Simulation summary

CoFe (Pm-3m)
functional: PW91
magnetization M: 2.2 Bohr magnetons per atom
measured: saturation moment per atom 2.5 μB (ordered CsCl type, 298 K, atomically ordered, approximate value)